Simulation summary

crystal; space group; system; functional; formation enthalpy [eV]
Sc2AsSb; P63/mmc; neutral As-on-Sb antisite, 32-atom cell, from the pure elements; GGA-PBEsol; -0.57